First-principles data

According to mTASK, BaCaMg4Sb2Bi2 (No. 8) has a hole mass (harmonic mean over directions) of 0.278 m_e. At the DFT-LDA level, CsAgS (No. 194) shows a hole mass (harmonic mean over directions) of 0.169 m_e. According to HSE06+D3(BJ), GeSn2S3Se3 (No. 146) (remark: doubtful) has a hole mass (harmonic mean over directions) of 0.521 m_e. At the DFT (PBEsol) level, BaSr3Cl8 (Pm-3m) shows a hole mass (harmonic mean over directions) of 1.041 m_e, a shear modulus (Hill average) of 14.10 GPa, a Young's modulus (Hill average) of 37.53 GPa, a highest zone-centre vibration of the computed cell of 207.8 cm⁻¹, an energy of mixing from SrCl2 and BaCl2 in the Fm-3m structure of 5.461 meV/atom and a Poisson's ratio (Hill average) of 0.331. According to WC, AgSnCl3 (No. 1) has a hole mass (harmonic mean over directions) of 1.374 m_e. At the DFT-LDA level, K2LiP (No. 160) shows a hole mass (harmonic mean over directions) of 0.494 m_e. According to DFT (PBEsol), CaSrGe (No. 216) has a hole mass (harmonic mean over directions) of 0.498 m_e, a shear modulus (Hill average) of 19.49 GPa, a Young's modulus (Hill average) of 48.91 GPa, an elastic constant C11 of 73.66 GPa and an elastic constant C12 of 12.99 GPa. According to DFT-LDA, InAl5As4P2 (No. 156) has a hole mass (harmonic mean over directions) of 0.301 m_e. According to r2SCAN meta-GGA, BaGa2PbO6 (No. 148) (remark: doubtful) has a hole mass (harmonic mean over directions) of 2.048 m_e. At the TM level, MgCd4S2Se3 (No. 160) shows a hole mass (harmonic mean over directions) of 0.310 m_e. At the TM level, AgPN2 (I-42d) shows a hole mass (harmonic mean over directions) of 1.295 m_e. According to SOGGA, La2YCu3O6 (C2/m) (remark: doubtful) has a hole mass (harmonic mean over directions) of 1.964 m_e.